Calculated properties

r2SCAN+rVV10 predicts that the (110) surface of MnRhNiGa (F-43m) (4.2 Å film) has a workfunction of 4.57 eV.

HLE17 gives a (110) film of SnAu (about 15 Å thick) a workfunction of 4.89 eV.

N12 predicts that a (110)-cut slab of Ag3Cu (around 8 Å thick, {100} surface in the parent cubic setting, substitutional Zn on the outermost Ag sites) (remark: doubtful) has a workfunction of 3.88 eV.

DFT (PBEsol) predicts that the CoAuIn(11-20) surface (#156) (8.9 Å thick film) has a workfunction of 4.52 eV.